Q: What does HSE06 give for the neutral point defect C_i in ordered Hf0.5Zr0.5Zn (space group P4/mmm, tetragonal) (32-atom cell, chemical potentials of the pure elements) (remark: doubtful: it includes the strain energy of another functional's geometry)?
A: The E_f is 0.3 eV.

Q: What does OFR2 give for a neutral C interstitial in Fe7B3 (space group P63mc) (40-atom cell, Fe-rich) (remark: doubtful: it includes the strain energy of another functional's geometry)?
A: The E_f is 0.7 eV.

Q: What does OFR2 give for the neutral point defect V_Se (site 1 of 4) in W3SnS4Se4 (space group Pm, monoclinic) (24-atom cell, chemical potentials of the pure elements) (remark: doubtful: it includes the strain energy of another functional's geometry)?
A: The E_f is 0.8 eV.

Task: estimate the mBEEF result for the neutral point defect V_Ni in LaScNiS3 (space group P2_1/m, monoclinic) (24-atom cell, chemical potentials of the pure elements) (remark: doubtful: it includes the strain energy of another functional's geometry).
Answer: E_f -0.4 eV

Q: What does r2SCAN+SOC give for the neutral point defect Zn_Al (site 3 of 3) in Ba2Ag3ZnAl4 (space group P-4m2, tetragonal) (30-atom cell, chemical potentials of the pure elements) (remark: doubtful: it includes the strain energy of another functional's geometry)?
A: The E_f is -0.1 eV.

Q: What does rev-vdW-DF2 give for a neutral Ga-on-Ag antisite in AgGa3Al (space group P63mc) (40-atom cell, from the pure elements) (remark: doubtful: it includes the strain energy of another functional's geometry)?
A: The E_f is 0.3 eV.

Q: What does PET-OMat-S (machine-learned potential) give for the neutral point defect V_Se in Cs2SeS2 (space group Cmc2_1, orthorhombic) (40-atom cell, chemical potentials of the pure elements)?
A: The E_f is 0.8 eV.

Q: What does HSE06 give for the neutral point defect Zn_La (site 1 of 2) in La3Ag3Zn8 (space group C2/m, monoclinic) (28-atom cell, chemical potentials of the pure elements) (remark: doubtful: it includes the strain energy of another functional's geometry)?
A: The E_f is 1.9 eV.